First-principles data

[DFT (PBEsol)] Au2AgZn (R-3m), on the lattice of Au2AgAl: bulk resistivity × MFP, basal plane = 10.59 10⁻¹⁶ Ω m², out-of-plane (c-axis) ρλ product = 9.322 10⁻¹⁶ Ω m²
[DFT (PBEsol)] Ag2Pd3Zn (P4/mmm): bulk resistivity × MFP, basal plane = 10.21 10⁻¹⁶ Ω m², out-of-plane (c-axis) ρλ product = 12.89 10⁻¹⁶ Ω m², isotropic Poisson ratio (VRH) = 0.363, longitudinal sound speed in the polycrystalline material = 4.459 km s⁻¹, transverse wave speed cT in a polycrystalline solid = 2.066 km s⁻¹, Debye temperature derived from elastic moduli = 281.4 K
[DFT (PBEsol)] Ta₃W₂Ti (P4/mmm, no. 123): bulk resistivity × MFP, basal plane = 5.114 10⁻¹⁶ Ω m², out-of-plane (c-axis) ρλ product = 15.13 10⁻¹⁶ Ω m², isotropic Poisson ratio (VRH) = 0.355, longitudinal sound speed in the polycrystalline material = 4.374 km s⁻¹, transverse wave speed cT in a polycrystalline solid = 2.076 km s⁻¹, Debye temperature derived from elastic moduli = 272.0 K
[DFT (PBEsol)] Zr₄AgZn (P4/mmm, no. 123): bulk resistivity × MFP, basal plane = 12.71 10⁻¹⁶ Ω m², out-of-plane (c-axis) ρλ product = 17.68 10⁻¹⁶ Ω m², isotropic Poisson ratio (VRH) = 0.347, longitudinal sound speed in the polycrystalline material = 4.644 km s⁻¹, transverse wave speed cT in a polycrystalline solid = 2.249 km s⁻¹, Debye temperature derived from elastic moduli = 276.9 K
[DFT (r2SCAN)] SrPtAl₂ (R3m, no. 160): bulk resistivity × MFP, basal plane = 15.78 10⁻¹⁶ Ω m²
[DFT (PBEsol)] SrAu₂GaSn (I-4m2, no. 119): bulk resistivity × MFP, basal plane = 10.53 10⁻¹⁶ Ω m², out-of-plane (c-axis) ρλ product = 20.67 10⁻¹⁶ Ω m², isotropic Poisson ratio (VRH) = 0.373, longitudinal sound speed in the polycrystalline material = 3.212 km s⁻¹, transverse wave speed cT in a polycrystalline solid = 1.447 km s⁻¹, Debye temperature derived from elastic moduli = 170.9 K
[DFT (PBEsol)] Be₂Ta (P6/mmm, no. 191): bulk resistivity × MFP, basal plane = 21.09 10⁻¹⁶ Ω m², out-of-plane (c-axis) ρλ product = 6.410 10⁻¹⁶ Ω m²
[DFT (r2SCAN)] CaScSe₂ (R-3m, no. 166), in the unit cell of CaYSe₂: bulk resistivity × MFP, basal plane = 15.63 10⁻¹⁶ Ω m², out-of-plane (c-axis) ρλ product = 28.98 10⁻¹⁶ Ω m²
[MS-B86bl] MoIr (P4/mmm, no. 123): bulk resistivity × MFP, basal plane = 7.005 10⁻¹⁶ Ω m², out-of-plane (c-axis) ρλ product = 9.042 10⁻¹⁶ Ω m²
[DFT (PBEsol)] B2 RuAl, uniaxial strain ε = -3% along [111]: bulk resistivity × MFP, basal plane = 5.541 10⁻¹⁶ Ω m², out-of-plane (c-axis) ρλ product = 5.419 10⁻¹⁶ Ω m², E_strain = 14.19 meV atom⁻¹, uniaxial stress (tension positive) = -11.98 GPa
[DFT (PBEsol)] Ag₂ScGe (P4/mmm, no. 123): bulk resistivity × MFP, basal plane = 12.20 10⁻¹⁶ Ω m², out-of-plane (c-axis) ρλ product = 8.708 10⁻¹⁶ Ω m², isotropic Poisson ratio (VRH) = 0.349, longitudinal sound speed in the polycrystalline material = 4.297 km s⁻¹, transverse wave speed cT in a polycrystalline solid = 2.070 km s⁻¹, Debye temperature derived from elastic moduli = 266.3 K
[DFT (r2SCAN)] YPt₂Cu (P4/mmm, no. 123): bulk resistivity × MFP, basal plane = 30.27 10⁻¹⁶ Ω m², out-of-plane (c-axis) ρλ product = 23.73 10⁻¹⁶ Ω m²
[DFT (r2SCAN)] AgCu₂Al (I4/mmm, no. 139): bulk resistivity × MFP, basal plane = 7.571 10⁻¹⁶ Ω m², out-of-plane (c-axis) ρλ product = 7.279 10⁻¹⁶ Ω m²
[DFT (r2SCAN)] InSc₂Zr (P4/mmm, no. 123): bulk resistivity × MFP, basal plane = 11.01 10⁻¹⁶ Ω m², out-of-plane (c-axis) ρλ product = 28.83 10⁻¹⁶ Ω m²
[DFT (r2SCAN)] Ti2NbSn (P4/mmm): bulk resistivity × MFP, basal plane = 13.44 10⁻¹⁶ Ω m², out-of-plane (c-axis) ρλ product = 13.85 10⁻¹⁶ Ω m²
[DFT (PBEsol)] YTi₂N₃ (P-3m1, no. 164): bulk resistivity × MFP, basal plane = 9.909 10⁻¹⁶ Ω m², out-of-plane (c-axis) ρλ product = 14.32 10⁻¹⁶ Ω m², isotropic Poisson ratio (VRH) = 0.228, longitudinal sound speed in the polycrystalline material = 8.891 km s⁻¹, transverse wave speed cT in a polycrystalline solid = 5.278 km s⁻¹, Debye temperature derived from elastic moduli = 790.0 K